## Ag2BiO3 (No. 52), r²SCAN geometry, a < b < c setting
LAK results
remark: its Fermi surface is small, so slight doping could change this greatly
ρλ along the a axis at constant λ: 348 ×10⁻¹⁶ Ω m²
resistivity–mean free path product for transport along b, constant-λ approximation: 100 ×10⁻¹⁶ Ω m²
ρλ along the c axis at constant λ: 383 ×10⁻¹⁶ Ω m²
resistivity scaling figure of merit ρλ (constant-λ approximation, from orientation-averaged σ): 194 ×10⁻¹⁶ Ω m²

## amorphous InGaZnO4 of low density (5.53 g/cm³), H atom (neighbours In at 1.81 Å (which has 4 O), Zn at 1.83 Å (4 O); nearest O at 2.47 and 2.67 Å) at an O vacancy holding two H (charge 0; as two H on metals; the missing O was bonded to 4 In; nearest metals In at 2.1 Å, In at 2.3 Å, In at 2.3 Å, In at 2.5 Å and Zn at 3.5 Å)
HSE06 on r2SCAN geometries results
remark: such values missed their lab check, which had only other elements; a learned potential made the glass; the structure isn't a minimum in HSE06
²H quadrupole coupling C_Q (eQV_zz/h): 0.066 MHz
quadrupole asymmetry parameter η: 0.13

## Hf0.5Zr0.5O2:Tm (Pca2₁, 18.8% cation-site substitution, 4.69% of O sites vacant for charge balance), zero pressure, one Hf13Zr13Tm6O61 SQS
r2SCAN+rVV10 results
remark: the polar phase is strongly distorted
mean qB(Tm): 2.22 e
mean qB(Hf): 2.72 e
mean qB(Zr): 2.68 e
mean qB(O): -1.37 e

## ZrCu2Zn (No. 225), r2SCAN-relaxed structure
PBEsol + Boltzmann transport with a constant relaxation time results
remark: the same calculation in r2SCAN missed its lab check on Hall coefficients for a constant mean free path
ordinary low-field Hall coefficient RH at 295 K (negative for electrons): 1.12 ×10⁻¹⁰ m³/C

## amorphous Al2O3 with 7.2 OH per 100 Å² of surface, reaction C6H6N* + H2O → aniline + OH* at a full inhibitor layer of aniline (bound by aniline + OH* → C6H6N* + H2O; 4.5 per nm²), 1.11 nm² surface unit cell
optB88-vdW//r2SCAN+rVV10 results
remark: r2SCAN+rVV10 missed its lab check on layers' densities and losses; one patch of a glass that a learned potential made; the slab has a lower form
reaction energy from the separated reactants to the adsorbed products: -0.68 eV
energy of the separated products relative to the separated reactants: -0.02 eV
gaseous product desorption energy: 0.66 eV

## decomposition of adsorbed Al(N(CH3)2)Cl to adsorbed AlCl and N(CH3)2 on the Al/Co termination of CoAl(110)
r2SCAN+rVV10//rev-vdW-DF2 results
remark: this method puts whole depositions too far uphill; the slab's lower magnetic state isn't used
reaction energy with each species adsorbed separately: -0.02 eV

## pristine W(110), reaction Hf(OiPr)4 → Hf(OiPr)3* + OiPr* (Hf(OiPr)4 = tetraisopropoxohafnium) at a full inhibitor layer of butanethiol (bound by BuSH → C4H9* + S* + ½ H2; 2.7 per nm²), less one molecule per cell,, 1.48 nm² surface unit cell
rev-vdW-DF2//r2SCAN+rVV10 results
remark: not checked against measurements; a higher saddle may lie on the way; an unconfirmed saddle; the inhibitors move aside, over an unknown barrier
energy of the transition state with respect to the separated reactants: -0.89 eV
activation barrier from the adsorbed state: 0.83 eV
shift of the transition-state energy by the inhibitor, inhibited less uninhibited surface, each at its best site: 2.01 eV

## SiI4 adsorbed on CsCl-type RuSi(110) with Ru/Si termination
rev-vdW-DF2 results
remark: a pose with a barely broken bond is lower; some starts fell apart, so it may be short-lived
shortest interfacial I–Ru bond, adsorbate I to surface Ru: 2.78 Å
length of the longest I-Si bond within the adsorbed species: 2.58 Å